{"formula": "uncovered (110) face of tungsten", "case": "surface W atom (bonded to 10 W, and to 3 C of the adsorbate; level with the adsorbate-free surface's top heavy atom) beside intact adsorbed PhSH, 0.88 nm⁻² coverage", "xc": "PBEsol ΔSCF on r2SCAN+rVV10 geometries", "remark": "its lab check passed, but had no case like this; at best metastable, as a reacted form is lower", "W 4f7/2 XPS peak position on a Fermi-referenced binding-energy scale calibrated with one measured line [eV]": 31.20, "EB(W 4f7/2) − EB(substrate W 4f7/2) [eV]": -0.19}